Relaxed structures from a DFT study of interstitial N at the threading mixed (a+c) dislocation in GaN (P63mc)

They can include metastable forms and reference structures, such as a clean host or a free molecule. Learned potentials proposed many of the starting structures, and made any amorphous part.

The defect in the dipole's cell (Ga336N337, charge -1), relaxed in r2SCAN:
673
Lattice="19.2073 -19.3712 2.4399 18.9034 19.3712 -3.2153 0 0 10.3674" pbc="T T T"
N 21.724 9.217 -1.768
N 16.988 11.976 -1.845
N 23.351 11.998 -1.781
N 20.191 11.981 -1.741
N 15.552 14.811 -1.729
N 18.762 14.763 -1.623
N 21.941 14.764 -1.617
Ga 28.05 7.466 -1.496
Ga 13.7 10.145 -1.545
Ga 26.461 10.17 -1.363
N 20.631 17.538 -1.409
N 17.455 17.566 -1.409
Ga 16.913 10.105 -1.262
Ga 15.373 12.919 -1.279
Ga 24.926 7.429 -1.197
Ga 23.313 10.16 -1.17
Ga 24.95 12.919 -1.174
Ga 26.632 4.723 -1.127
Ga 18.559 7.346 -1.136
Ga 21.768 7.391 -1.082
Ga 20.13 10.131 -1.137
Ga 18.596 12.893 -1.103
Ga 21.791 12.908 -1.073
Ga 20.34 4.616 -0.916
Ga 23.516 4.658 -0.943
Ga 17.186 15.693 -0.95
Ga 20.379 15.673 -0.912
Ga 28.597 2.105 -0.84
Ga 32.159 1.236 -0.673
Ga 25.446 1.935 -0.714
Ga 19.076 18.451 -0.69
Ga 35.307 0.989 -0.637
Ga 19.136 1.829 -0.63
Ga 22.293 1.877 -0.646
Ga 30.283 -0.551 -0.515
Ga 24.199 -0.873 -0.352
Ga 27.32 -0.77 -0.377
N 7.074 4.639 -0.279
N 32.607 4.843 -0.329
Ga 12.846 0.54 -0.125
Ga 34.159 3.788 -0.124
N 10.351 4.572 -0.111
N 8.86 7.388 -0.069
Ga 9.877 0.842 0.035
Ga 6.725 0.914 0.046
Ga 3.557 0.921 0.061
N 10.525 10.183 0.084
N 31.439 -4.438 0.235
Ga 29.555 -3.567 0.174
N 12.122 7.312 0.219
Ga 16.798 -3.792 0.316
Ga 5.437 3.696 0.267
Ga 8.649 3.664 0.334
N 29.555 4.825 0.306
N 13.721 4.401 0.409
N 27.991 7.483 0.447
N 13.735 10.154 0.427
Ga 7.208 6.468 0.451
Ga 11.924 3.573 0.56
Ga 10.427 6.41 0.639
N 15.335 7.272 0.595
N 26.415 10.191 0.582
Ga 31.325 -6.349 0.732
N 12.209 -4.761 0.733
Ga 31.21 4.119 0.717
N 24.901 7.425 0.749
N 16.929 10.112 0.703
N 15.386 12.944 0.685
Ga 15.408 -6.578 0.838
N 26.602 4.699 0.815
N 18.573 7.328 0.826
N 20.126 10.135 0.82
N 23.288 10.172 0.78
N 24.904 12.952 0.775
N 10.65 -7.423 0.893
N 17.128 4.503 0.926
Ga 29.619 6.621 0.92
N 21.767 7.38 0.872
Ga 12.086 9.195 0.864
N 18.585 12.913 0.856
N 21.761 12.931 0.88
N 20.363 4.585 1.044
N 23.523 4.632 1.008
Ga 13.676 6.284 1.02
N 17.138 15.718 1.007
N 20.333 15.705 1.043
Ga 13.854 -9.256 1.081
N 33.497 -1.68 1.052
N 28.63 2.022 1.112
Ga 28.029 9.281 1.074
Ga 13.701 12.031 1.088
N 7.559 -7.379 1.244
Ga 13.852 -4.055 1.191
N 25.475 1.89 1.242
Ga 15.287 9.164 1.196
Ga 12.284 -6.576 1.342
N 9.231 -4.659 1.275
Ga 33.152 -3.578 1.272
N 35.34 1.018 1.327
N 32.215 1.313 1.28
N 16.005 1.639 1.349
N 19.16 1.785 1.328
N 22.32 1.843 1.31
Ga 26.516 6.539 1.32
Ga 24.891 9.254 1.349
N 19.024 18.488 1.266
N 30.283 -0.568 1.395
Ga 28.219 3.857 1.415
Ga 16.959 6.397 1.406
Ga 18.522 9.195 1.413
Ga 16.947 11.971 1.372
Ga 15.44 14.788 1.426
Ga 10.699 -9.228 1.509
N 6.169 -4.603 1.507
Ga 20.199 6.453 1.55
Ga 23.382 6.487 1.52
Ga 21.729 9.228 1.463
Ga 20.17 11.977 1.486
Ga 23.351 11.995 1.453
N 11.2 -1.98 1.568
N 21.07 -0.957 1.646
N 24.221 -0.913 1.6
N 27.342 -0.833 1.568
Ga 15.6 3.512 1.583
Ga 18.712 14.745 1.59
Ga 21.912 14.75 1.611
N 8.057 -1.845 1.691
N 14.76 -1.362 1.703
N 17.898 -1.051 1.716
Ga 18.811 3.656 1.74
Ga 25.145 3.75 1.672
Ga 9.172 -6.498 1.788
N 4.896 -1.828 1.772
Ga 35.134 -0.862 1.784
N 12.828 0.572 1.804
Ga 22.001 3.707 1.761
N 34.149 3.861 1.813
Ga 17.402 17.535 1.82
Ga 20.589 17.516 1.817
Ga 10.836 -3.819 1.856
N 23.029 -3.704 1.917
N 26.228 -3.668 1.92
Ga 32.101 -0.598 1.87
Ga 27.14 1.057 1.948
N 19.876 -3.742 2.009
N 3.584 0.944 2.018
N 6.75 0.942 2.001
N 9.892 0.885 1.987
Ga 23.959 0.963 2.022
Ga 30.321 1.438 1.955
N 23.065 -14.723 2.127
N 24.824 -6.456 2.144
Ga 7.773 -3.704 2.143
N 29.477 -3.563 2.109
Ga 17.664 0.835 2.098
Ga 20.799 0.918 2.065
Ga 33.822 2.011 2.103
N 19.898 -14.717 2.196
N 24.828 -11.967 2.247
N 21.631 -6.481 2.177
Ga 14.649 0.581 2.248
N 5.464 3.719 2.226
N 21.633 -11.976 2.269
N 23.275 -9.221 2.25
N 26.491 -9.2 2.302
N 28.067 -6.413 2.278
N 16.775 -3.874 2.253
Ga 4.642 -3.688 2.268
Ga 25.858 -1.783 2.326
Ga 29.01 -1.671 2.285
N 8.681 3.699 2.297
N 16.785 -14.649 2.392
N 18.481 -11.96 2.438
N 20.102 -9.239 2.357
N 18.484 -6.527 2.371
Ga 19.55 -1.877 2.428
Ga 22.705 -1.833 2.358
Ga 12.877 -1.398 2.408
Ga 9.703 -1 2.391
N 7.23 6.484 2.412
Ga 19.588 -18.446 2.536
Ga 16.389 -2.03 2.53
Ga 3.343 -0.922 2.504
Ga 6.518 -0.928 2.46
N 11.957 3.596 2.518
N 31.095 3.753 2.524
N 16.952 -9.239 2.624
Ga 24.665 -4.577 2.628
N 10.463 6.427 2.606
Ga 21.468 -15.683 2.73
N 31.358 -6.383 2.675
Ga 21.494 -4.616 2.673
Ga 27.898 -4.505 2.716
Ga 11.558 1.701 2.717
Ga 2.028 1.846 2.743
Ga 8.378 1.819 2.73
Ga 5.201 1.851 2.719
Ga 18.33 -15.673 2.843
N 15.354 -11.906 2.762
Ga 23.246 -7.365 2.827
N 15.349 -6.549 2.777
N 12.12 9.189 2.837
Ga 20.063 -12.916 2.945
Ga 23.222 -12.906 2.852
Ga 21.703 -10.149 2.934
Ga 24.879 -10.122 2.901
Ga 20.097 -7.404 2.946
Ga 26.452 -7.325 2.873
Ga 18.393 -4.675 2.854
Ga 7.093 4.613 2.944
Ga 32.684 4.693 2.899
N 29.566 6.527 2.855
Ga 28.085 -10.12 3.025
N 13.797 -9.225 3.022
N 13.732 -3.769 3.009
N 13.738 6.294 2.998
N 27.983 9.242 3.015
Ga 18.56 -10.157 3.122
Ga 29.685 -7.298 3.127
Ga 10.356 4.531 3.102
Ga 8.847 7.376 3.15
N 13.713 12.07 3.059
Ga 16.94 -12.879 3.185
N 12.211 -11.877 3.219
Ga 16.979 -7.428 3.239
N 33.101 -3.576 3.229
N 15.315 9.168 3.167
N 12.221 -6.517 3.282
Ga 15.322 -4.713 3.333
Ga 31.318 -4.499 3.27
N 28.121 3.763 3.349
N 26.461 6.497 3.263
N 24.863 9.238 3.295
Ga 10.485 10.186 3.3
N 16.975 11.982 3.338
N 16.985 6.38 3.372
Ga 12.081 7.297 3.429
N 18.539 9.191 3.373
N 21.723 9.219 3.416
N 20.185 11.986 3.443
N 23.349 11.998 3.402
N 15.527 14.81 3.409
Ga 15.427 -10.125 3.459
N 10.643 -9.194 3.451
N 15.539 3.523 3.522
N 20.189 6.43 3.506
N 23.348 6.458 3.47
Ga 13.851 -12.765 3.625
N 25.076 3.701 3.618
Ga 13.759 4.419 3.645
Ga 29.761 4.717 3.566
Ga 13.679 10.167 3.633
N 18.754 14.769 3.552
N 21.936 14.766 3.565
Ga 13.848 -7.435 3.679
N 9.111 -6.455 3.732
N 35.066 -0.841 3.737
N 18.768 3.626 3.698
N 21.95 3.666 3.715
Ga 28.068 7.44 3.693
N 10.739 -3.734 3.791
N 32.067 -0.572 3.809
Ga 15.3 7.289 3.804
Ga 26.467 10.16 3.822
N 20.61 17.545 3.774
N 17.399 17.591 3.783
Ga 12.274 -10.095 3.883
N 27.049 1.001 3.902
N 30.221 1.314 3.869
Ga 16.907 10.108 3.919
Ga 15.355 12.921 3.893
Ga 12.356 -4.72 3.978
N 17.613 0.794 4.047
N 20.74 0.869 4.018
N 23.885 0.91 3.976
N 33.825 2.09 4.042
Ga 18.557 7.348 4.047
Ga 24.93 7.427 3.987
Ga 20.128 10.133 4.046
Ga 23.314 10.16 4.013
Ga 24.951 12.916 4.01
Ga 10.716 -7.409 4.138
N 7.705 -3.654 4.089
Ga 17.085 4.557 4.139
Ga 26.641 4.723 4.059
Ga 21.769 7.392 4.101
Ga 18.589 12.897 4.08
Ga 21.789 12.909 4.11
N 4.587 -3.649 4.219
N 28.921 -1.734 4.231
N 14.611 0.553 4.181
Ga 23.517 4.658 4.239
Ga 17.203 15.709 4.228
N 22.642 -1.886 4.311
N 25.791 -1.841 4.278
Ga 33.398 -1.775 4.262
N 12.82 -1.321 4.343
Ga 20.339 4.617 4.268
Ga 20.379 15.677 4.269
N 19.492 -1.933 4.382
N 6.459 -0.882 4.416
N 9.643 -0.948 4.351
Ga 28.574 2.095 4.365
N 19.616 -18.422 4.494
Ga 7.585 -7.382 4.487
Ga 9.259 -4.686 4.519
N 16.383 -2.109 4.481
N 3.289 -0.882 4.459
Ga 32.138 1.301 4.48
Ga 22.289 1.877 4.537
Ga 25.437 1.934 4.463
Ga 19.05 18.458 4.493
N 21.432 -4.66 4.625
N 24.612 -4.616 4.589
Ga 30.293 -0.51 4.627
Ga 35.284 0.969 4.555
Ga 15.981 1.717 4.571
Ga 19.133 1.83 4.553
N 21.491 -15.662 4.684
Ga 6.159 -4.619 4.742
N 27.823 -4.554 4.677
N 11.494 1.785 4.675
N 1.979 1.886 4.699
N 5.157 1.891 4.675
N 8.338 1.867 4.687
N 18.344 -15.646 4.793
N 23.233 -12.89 4.807
N 23.22 -7.384 4.783
N 26.445 -7.344 4.837
N 18.311 -4.734 4.799
Ga 11.146 -2.068 4.802
Ga 24.193 -0.874 4.827
Ga 27.309 -0.772 4.766
N 32.56 4.791 4.826
N 20.059 -12.901 4.894
N 21.688 -10.148 4.885
N 24.883 -10.121 4.859
N 20.049 -7.425 4.893
Ga 8.023 -1.879 4.918
Ga 14.729 -1.281 4.94
Ga 17.876 -0.99 4.938
Ga 21.044 -0.917 4.872
N 7.075 4.642 4.906
N 28.104 -10.127 4.991
Ga 4.861 -1.85 5
N 16.915 -12.858 5.127
N 18.524 -10.157 5.066
N 29.694 -7.329 5.096
N 31.042 -4.501 5.11
Ga 22.997 -3.669 5.146
Ga 12.845 0.541 5.059
Ga 34.155 3.801 5.062
N 10.35 4.575 5.074
N 8.863 7.398 5.118
N 16.908 -7.462 5.182
Ga 19.858 -3.704 5.243
Ga 26.176 -3.619 5.152
Ga 29.391 -3.513 5.192
Ga 9.875 0.843 5.219
Ga 3.551 0.921 5.246
Ga 6.722 0.914 5.23
Ga 18.068 -17.508 5.252
N 15.203 -4.807 5.27
N 10.537 10.209 5.275
Ga 19.947 -14.756 5.432
Ga 23.099 -14.751 5.356
N 15.368 -10.148 5.399
Ga 21.628 -6.456 5.408
Ga 24.804 -6.425 5.368
N 12.123 7.318 5.404
Ga 21.661 -11.988 5.503
Ga 24.838 -11.975 5.474
Ga 23.281 -9.211 5.48
Ga 26.479 -9.187 5.525
Ga 28.027 -6.366 5.492
Ga 16.793 -3.794 5.501
Ga 5.436 3.697 5.452
Ga 8.649 3.666 5.518
N 29.679 4.709 5.5
Ga 16.852 -14.709 5.627
N 13.777 -12.827 5.557
Ga 20.125 -9.234 5.594
N 13.772 -7.472 5.619
Ga 18.502 -6.503 5.612
N 13.718 4.402 5.591
Ga 7.21 6.473 5.636
N 28.024 7.443 5.628
N 13.746 10.155 5.605
Ga 18.528 -11.985 5.676
Ga 11.923 3.575 5.744
N 12.212 -10.13 5.822
Ga 10.429 6.414 5.823
N 15.337 7.271 5.777
N 26.428 10.176 5.765
Ga 16.993 -9.26 5.868
Ga 31.241 -6.253 5.886
N 12.207 -4.766 5.916
N 24.912 7.419 5.933
N 16.937 10.106 5.885
N 15.426 12.952 5.863
Ga 15.411 -11.964 6.015
Ga 15.405 -6.583 6.023
Ga 31.296 3.799 5.999
N 26.628 4.692 6
N 18.575 7.325 6.01
Ga 12.093 9.203 6.047
N 20.131 10.132 6.003
N 23.295 10.167 5.963
N 18.602 12.912 6.04
N 24.912 12.945 5.958
N 10.65 -7.432 6.077
N 17.129 4.502 6.109
Ga 29.657 6.533 6.079
N 21.77 7.378 6.055
N 21.77 12.928 6.064
N 33.389 -1.695 6.232
N 20.364 4.584 6.227
N 23.526 4.636 6.19
Ga 13.677 6.285 6.203
N 17.234 15.727 6.184
N 20.369 15.707 6.224
Ga 13.851 -9.265 6.266
N 31.989 1.913 6.273
N 28.619 1.998 6.316
Ga 28.043 9.252 6.251
Ga 13.739 12.025 6.257
N 7.56 -7.386 6.429
Ga 13.85 -4.059 6.376
N 25.447 1.909 6.418
Ga 15.293 9.16 6.378
N 19.052 18.497 6.447
Ga 12.287 -11.931 6.469
Ga 12.283 -6.58 6.526
N 9.23 -4.662 6.458
N 35.244 1.051 6.519
N 16.003 1.639 6.533
N 19.157 1.785 6.511
N 22.311 1.845 6.493
Ga 26.532 6.532 6.502
Ga 24.898 9.248 6.532
Ga 33.334 -3.539 6.639
N 30.258 -0.49 6.551
Ga 28.258 3.842 6.589
Ga 16.96 6.396 6.589
Ga 18.528 9.191 6.597
Ga 21.733 9.226 6.646
Ga 16.969 11.959 6.555
Ga 23.358 11.991 6.636
Ga 10.704 -9.238 6.695
N 6.168 -4.604 6.69
N 27.245 -0.763 6.708
Ga 20.201 6.452 6.733
Ga 23.386 6.489 6.703
Ga 20.181 11.971 6.669
Ga 15.617 14.762 6.688
N 11.198 -1.982 6.751
N 21.063 -0.956 6.829
N 24.2 -0.906 6.781
Ga 15.602 3.512 6.768
Ga 18.77 14.74 6.784
Ga 21.933 14.746 6.796
N 8.054 -1.845 6.875
N 14.758 -1.362 6.887
N 17.895 -1.052 6.9
Ga 18.812 3.656 6.924
Ga 22.003 3.709 6.944
Ga 25.15 3.762 6.854
Ga 9.173 -6.502 6.972
Ga 10.835 -3.821 7.039
N 4.888 -1.827 6.956
Ga 35.04 -0.829 6.954
N 12.826 0.571 6.988
N 34.134 3.916 7.01
Ga 17.444 17.544 6.996
Ga 20.609 17.518 7.001
N 23.034 -3.702 7.104
N 26.245 -3.642 7.12
N 29.375 -3.313 7.113
Ga 27.097 1.105 7.133
Ga 30.338 1.36 7.149
N 18.018 -17.465 7.209
N 19.877 -3.743 7.195
N 3.571 0.946 7.202
N 6.745 0.942 7.185
N 9.889 0.884 7.171
Ga 20.794 0.919 7.249
Ga 23.946 0.969 7.206
N 23.064 -14.722 7.312
N 24.834 -6.447 7.327
Ga 7.773 -3.706 7.327
Ga 31.696 -1.432 7.288
Ga 17.662 0.834 7.282
Ga 33.706 2.075 7.266
N 19.895 -14.72 7.381
N 24.832 -11.961 7.432
N 23.279 -9.217 7.435
N 21.634 -6.481 7.36
N 16.775 -3.876 7.437
Ga 14.648 0.58 7.432
N 5.462 3.72 7.409
N 21.633 -11.975 7.454
N 20.102 -9.24 7.541
N 26.502 -9.181 7.488
N 28.098 -6.357 7.465
Ga 4.641 -3.688 7.451
Ga 22.694 -1.832 7.543
Ga 25.826 -1.765 7.517
Ga 28.853 -1.492 7.45
N 8.68 3.699 7.481
N 16.787 -14.648 7.569
N 18.48 -11.961 7.62
N 18.483 -6.53 7.555
Ga 19.546 -1.878 7.612
Ga 12.875 -1.398 7.591
Ga 9.702 -1.001 7.574
Ga 6.514 -0.928 7.644
N 7.233 6.488 7.595
Ga 19.579 -18.452 7.723
N 30.752 -3.176 7.667
Ga 16.387 -2.031 7.714
Ga 3.334 -0.92 7.686
N 11.956 3.596 7.701
N 16.947 -9.246 7.809
Ga 24.681 -4.57 7.815
N 10.465 6.428 7.789
Ga 21.466 -15.684 7.915
N 31.413 -6.309 7.898
Ga 21.498 -4.616 7.857
Ga 27.953 -4.445 7.908
Ga 11.557 1.701 7.9
Ga 2.012 1.848 7.926
Ga 8.375 1.819 7.913
Ga 5.196 1.851 7.902
N 31.07 3.882 7.872
Ga 18.324 -15.678 8.026
Ga 23.224 -12.903 8.036
N 15.341 -11.924 7.953
Ga 23.254 -7.36 8.01
N 15.347 -6.552 7.961
Ga 18.394 -4.677 8.037
N 29.541 6.582 8.019
N 12.131 9.188 8.02
Ga 20.062 -12.917 8.128
Ga 21.705 -10.147 8.117
Ga 24.887 -10.112 8.084
Ga 20.099 -7.404 8.129
Ga 26.475 -7.299 8.051
Ga 7.092 4.615 8.127
Ga 32.662 4.777 8.094
Ga 28.096 -10.104 8.209
N 13.793 -9.232 8.206
N 13.732 -3.772 8.193
N 13.74 6.292 8.182
N 27.975 9.261 8.194
N 13.77 12.029 8.23
Ga 18.559 -10.157 8.305
Ga 29.729 -7.257 8.302
Ga 10.355 4.532 8.286
Ga 8.851 7.38 8.332
Ga 16.938 -12.881 8.37
N 12.213 -11.889 8.402
Ga 16.977 -7.433 8.422
N 26.457 6.499 8.448
N 15.328 9.155 8.351
N 12.221 -6.521 8.465
Ga 15.322 -4.717 8.517
N 28.11 3.765 8.528
N 24.862 9.239 8.479
Ga 10.5 10.188 8.482
Ga 15.419 -10.139 8.641
N 10.647 -9.202 8.634
N 33.379 -3.525 8.557
N 16.988 6.375 8.555
Ga 12.083 7.294 8.613
N 18.543 9.187 8.558
Ga 31.653 -4.477 8.679
N 15.54 3.521 8.707
Ga 29.698 4.801 8.74
N 20.19 6.428 8.69
N 23.346 6.457 8.653
Ga 13.827 -12.829 8.789
N 25.071 3.7 8.801
Ga 13.76 4.417 8.829
Ga 13.846 -7.442 8.862
N 9.114 -6.46 8.914
N 35.129 -0.799 8.903
N 18.77 3.625 8.882
N 21.949 3.665 8.898
N 10.741 -3.736 8.974
N 32.062 -0.648 9.013
Ga 15.305 7.282 8.99
Ga 12.273 -10.113 9.068
N 27.061 1.009 9.094
N 30.265 1.3 9.09
Ga 12.357 -4.724 9.162
N 17.615 0.794 9.231
N 20.743 0.869 9.202
N 23.892 0.911 9.161
N 33.798 2.085 9.226
Ga 10.717 -7.417 9.321
N 7.711 -3.657 9.272
Ga 17.087 4.554 9.324
N 4.601 -3.651 9.402
N 28.894 -1.711 9.402
N 14.612 0.553 9.365
N 22.649 -1.885 9.496
N 25.803 -1.831 9.47
Ga 33.522 -1.707 9.483
N 12.822 -1.323 9.527
N 9.646 -0.949 9.534
N 19.497 -1.932 9.566
N 3.302 -0.881 9.641
N 6.465 -0.882 9.599
N 19.583 -18.414 9.681
Ga 7.593 -7.393 9.668
Ga 9.263 -4.69 9.702
N 16.386 -2.108 9.664
N 21.448 -4.657 9.809
N 24.655 -4.609 9.774
Ga 15.983 1.716 9.755
N 21.485 -15.661 9.868
Ga 6.169 -4.624 9.926
N 27.968 -4.533 9.874
N 11.495 1.784 9.858
N 1.985 1.888 9.881
N 5.16 1.89 9.857
N 8.34 1.866 9.87
N 18.33 -15.64 9.976
N 23.235 -12.889 9.99
N 24.89 -10.116 10.042
N 23.232 -7.378 9.966
N 26.468 -7.331 10.016
N 18.319 -4.731 9.982
Ga 11.149 -2.07 9.985
N 20.06 -12.899 10.078
N 21.692 -10.145 10.068
N 20.056 -7.421 10.076
Ga 8.028 -1.881 10.101
Ga 14.731 -1.281 10.124
Ga 17.879 -0.99 10.122
Ga 21.049 -0.917 10.057
N 18.53 -10.15 10.25
N 28.116 -10.114 10.175
Ga 4.871 -1.852 10.184
N 16.921 -12.843 10.312
N 29.745 -7.297 10.274
Ga 23.019 -3.669 10.328
Ga 26.234 -3.613 10.33
Ga 18.024 -17.499 10.431
N 16.913 -7.454 10.364
Ga 19.868 -3.702 10.426
Ga 23.096 -14.75 10.539
N 15.207 -4.802 10.454
Ga 19.94 -14.756 10.614
N 15.375 -10.128 10.58
Ga 21.636 -6.454 10.592
Ga 24.819 -6.421 10.553
N 13.78 -12.773 10.731
Ga 21.663 -11.987 10.686
Ga 24.84 -11.972 10.657
Ga 23.285 -9.208 10.663
Ga 26.485 -9.183 10.708
Ga 28.055 -6.376 10.682
Ga 16.847 -14.693 10.815
Ga 20.131 -9.23 10.777
N 13.775 -7.464 10.802
Ga 18.508 -6.499 10.795
Ga 18.533 -11.978 10.86
N 12.211 -10.11 11.007
Ga 17 -9.25 11.049
Ga 15.417 -11.94 11.186
Ga 12.274 -11.91 11.642
N 18.028 -17.451 12.385
